DFT results

* wurtzite AlN (space group P6<sub>3</sub>mc, #186), pair made of a lithium atom occupying an aluminum lattice site and a silicon atom occupying an aluminum lattice site, lowest-energy structure taken separately for each charge: r²SCAN (remark: the spin is unsure; not checked against measurements) lowest principal value of the elastic dipole (positive if it expands the crystal) (charge +1, Fermi level at the valence band top) -3.5 eV, middle principal value of the elastic dipole (positive if it expands the crystal) (charge +1, Fermi level at the valence band top) 0.7 eV, highest principal value of the elastic dipole (positive if it expands the crystal) (charge +1, Fermi level at the valence band top) 4.4 eV
* alpha-Al<sub>2</sub>O<sub>3</sub> (space group R-3c, #167), interstitial nickel atom, charge -1, spin 1/2, about C1 symmetry, nucleus: Al with 5 O at 1.79 to 2.15 Å and 1 Ni at 2.18 Å, 2.18 Å from the atom with the most spin: HSE06 (remark: this charge is never the stable one) quadrupole coupling eQVzz/h of ²⁷Al -10.2 MHz, field-gradient asymmetry η 0.39, net spin on the atom (in its Voronoi cell) 0.026 electrons, net s spin on the atom (in its PAW sphere) 0.012 electrons, net p spin on the atom (in its PAW sphere) 0.005 electrons, net d spin on the atom (in its PAW sphere) 0.001 electrons